DFT results

When As substituting for S (site 2 of 4) in NbW3S4Te4 (Pm) (1 in 8) is calculated with MGGAC, the D(E) averaged from about 0.4 eV below to about 0.4 eV above EF is 0.387 states/eV per atom.
When a neutral copper vacancy (V(Cu)) in BaCu₂Al₃ (P6/mmm) (36-atom supercell) is calculated with HSE06 hybrid DFT, the D(E) averaged from about 0.4 eV below to about 0.4 eV above EF is 0.323 states/eV per atom.
When lead substituting for arsenic (Pb(As)) (site 2 of 2) in Cs₂Mo₃As₃ (P6̄m2) (1 of 12 replaced) is calculated with AM05, the D(E) averaged from about 0.4 eV below to about 0.4 eV above EF is 0.554 states/eV per atom.
We ran r²SCAN+SOC on Si₇C₃Ge₄ (P1) and found that its D(E) averaged from about 0.4 eV below to about 0.4 eV above EF is 0.070 states/eV per atom.
When manganese substituting for nickel (Mn(Ni)) (site 3 of 7) in IrNi₇GeSi₇ (Pm) (7.14% Mn-doped) is calculated with DFT (PBEsol), the D(E) averaged from about 0.4 eV below to about 0.4 eV above EF is 0.316 states/eV per atom, the electron spin polarization in an energy window around EF is -7.01 %, the total spin magnetic moment of the cell is 0.597 μB and the largest local spin magnetic moment μ_spin is 0.617 μB.
When antimony substituting for tungsten (Sb(W)) (site 2 of 2) in W₂MoVSe₈ (Pmm2) (1 of 4 replaced) is calculated with HSEsol, the D(E) averaged from about 0.4 eV below to about 0.4 eV above EF is 0.313 states/eV per atom.
We ran HSE12 on a neutral iron vacancy (V(Fe)) in BaFeCoP₂ (I4̄m2) (25-atom supercell) and found that its D(E) averaged from about 0.4 eV below to about 0.4 eV above EF is 0.260 states/eV per atom.
When VWGeSi₃ (P4mm) is calculated with HSE06 hybrid DFT, the D(E) averaged from about 0.4 eV below to about 0.4 eV above EF is 0.254 states/eV per atom.
When Ta₃Ir₅ (Pbam) is calculated with LAK, the D(E) averaged from about 0.4 eV below to about 0.4 eV above EF is 0.596 states/eV per atom.
When Pd2Au5Ag (Pbam) is calculated with BEEF-vdW, the D(E) averaged from about 0.4 eV below to about 0.4 eV above EF is 0.334 states/eV per atom.
We ran r2SCAN meta-GGA on a neutral hafnium vacancy (V(Hf)) in HfTiSe₃Te (Pm) (24-atom supercell) (remark: doubtful: the cell, or its vacuum, may be too small for this result) and found that its D(E) averaged from about 0.4 eV below to about 0.4 eV above EF is 0.315 states/eV per atom.
We ran vdW-DF-cx on Pt₂B (P6₃/mmc) and found that its D(E) averaged from about 0.4 eV below to about 0.4 eV above EF is 0.505 states/eV per atom.
When a neutral Ti vacancy (site 2 of 2) in Ti3Ta3Si4 (C2) (30-atom cell) is calculated with HSEsol, the D(E) averaged from about 0.4 eV below to about 0.4 eV above EF is 0.345 states/eV per atom.
When antimony substituting for silicon (Sb(Si)) in GdMnSi (P4/nmm) (1 of 8 replaced) is calculated with DFT (PBEsol), the D(E) averaged from about 0.4 eV below to about 0.4 eV above EF is 0.831 states/eV per atom, the electron spin polarization in an energy window around EF is -25.68 %, the total spin magnetic moment of the cell is 74.05 μB and the largest local spin magnetic moment μ_spin is 7.127 μB.
When CaPtGeSi₂ (I4mm) is calculated with BLYP, the D(E) averaged from about 0.4 eV below to about 0.4 eV above EF is 0.286 states/eV per atom.
We ran HSE03 on RuNiCu8Al2 (P3m1) and found that its D(E) averaged from about 0.4 eV below to about 0.4 eV above EF is 0.388 states/eV per atom.
We ran DFT-LDA on Hf₂Si (P6̄2m) and found that its D(E) averaged from about 0.4 eV below to about 0.4 eV above EF is 0.596 states/eV per atom.
We ran r2SCAN meta-GGA on strontium substituting for barium (Sr(Ba)) in BaMgAg₂In (I4̄m2) (1 of 5 replaced) and found that its D(E) averaged from about 0.4 eV below to about 0.4 eV above EF is 0.539 states/eV per atom.
We ran r2SCAN meta-GGA on bismuth substituting for silicon (Bi(Si)) in LaW₂Si₂C (P4/mmm) (1 of 8 replaced) and found that its D(E) averaged from about 0.4 eV below to about 0.4 eV above EF is 0.417 states/eV per atom.
We ran DFT (PBEsol) on Re substituting for Au in purple plague (AuAl2) (Fm-3m) (1 in 16) (remark: doubtful) and found that its D(E) averaged from about 0.4 eV below to about 0.4 eV above EF is 0.376 states/eV per atom.
We ran rev-vdW-DF2 on neutral antisite selenium on the platinum sublattice (Se(Pt)) (site 2 of 2) in SnPt₄Se₁₀ (P3̄m1) (45-atom supercell) and found that its D(E) averaged from about 0.4 eV below to about 0.4 eV above EF is 0.189 states/eV per atom.
When aluminum substituting for indium (Al(In)) in SrMg₅In₂ (Immm) (1 of 6 replaced) is calculated with optB86b-vdW, the D(E) averaged from about 0.4 eV below to about 0.4 eV above EF is 0.396 states/eV per atom.
When Sc₅Ni₂Bi (I4/mcm) is calculated with r2SCAN meta-GGA, the D(E) averaged from about 0.4 eV below to about 0.4 eV above EF is 0.999 states/eV per atom.
We ran r²SCAN+rVV10 on L12 TiAl₃ (Pm3̄m) and found that its D(E) averaged from about 0.4 eV below to about 0.4 eV above EF is 0.515 states/eV per atom.